Simulation summary

MACE-MPA-0 (machine-learned potential) gives Nb11Ru (No. 71) (+3% [010] uniaxial strain) a strain energy of 11.23 meV per atom and a stress along the uniaxial loading direction (positive for tension) of 6.655 GPa.